Simulation summary

We ran GGA-PBEsol on MnPtGa (P63/mmc) (-0.5% uniaxial strain along [1-100]) and found that its density of electronic states g(E) within roughly 0.2 eV on either side of the Fermi level is 0.576 states/eV per atom, its electron spin polarization in an energy window around EF is -31.16 %, its largest on-site spin moment is 3.264 μ_B, its E(ε) − E(0) is 0.177 meV/atom and its uniaxial tensile stress (negative in compression) is -0.782 GPa.
We ran GGA-PBEsol on aluminum and found that its density of electronic states g(E) within roughly 0.2 eV on either side of the Fermi level is 0.404 states/eV per atom and its mean Fermi velocity ⟨vF⟩ is 14.16 10⁵ m/s.